Simulation summary

At the PBE level, LaMnAl4 [Pmma] shows a formation energy of -0.36 eV per atom.
At the PBE level, ordered Hf0.5Zr0.5O2 [P21/c] shows a formation energy of -3.48 eV per atom.
According to PBE, ordered Sn0.5Si0.5O2 [Ima2] has a formation energy of -1.97 eV per atom.
According to PBEsol, PtNi3Al4 [P4/mmm] has a formation energy of -0.74 eV per atom.
According to WC, Sn2ZrTiO6 [Pmm2] (remark: doubtful: it includes the strain energy of another functional's geometry) has a formation energy of -2.41 eV per atom.
According to LDA, ScInC3N6 [R3c] (remark: doubtful: it includes the strain energy of another functional's geometry) has a formation energy of -0.57 eV per atom.
At the WC level, Mo4SeTe7 [Pm] (remark: doubtful: it includes the strain energy of another functional's geometry) shows a formation energy of -0.34 eV per atom.
According to PBEsol, CuAu-ordered Ga0.5Al0.5As [P-4m2] has a formation energy of -0.37 eV per atom.
According to PBEsol, CsCl-type CaHg [Pm-3m] has a formation energy of -0.61 eV per atom. When it is measured, the formation enthalpy is -114 kJ/mol (298 K, Knudsen effusion mass spectrometry).
According to PBEsol, PtZnAl4 [I422] (remark: doubtful: it includes the strain energy of another functional's geometry) has a formation energy of -0.37 eV per atom.
According to PBE+U, Eu3Co11C4 [P6/mmm] has a formation energy of 0.08 eV per atom.
According to PBEsol, sulvanite Cu3NbSe4 has a formation energy of -0.49 eV per atom.